bare Ru(0001), reaction Ru(EtCp)(dmpd) → C14H19Ru* + H* (by C-H scission; Ru(EtCp)(dmpd) = (2,4-dimethylpentadienyl)(ethylcyclopentadienyl)ruthenium) at a full inhibitor layer of bis(dimethylamino)dimethylsilane (bound by SiMe2(NMe2)2 → SiC6H17N2* + ½ H2; 1.9 per nm²), less one molecule per cell,, 1.57 nm² cell; r2SCAN+rVV10 (remark: not checked against measurements); reaction energy from the separated reactants to the adsorbed products -1.81 eV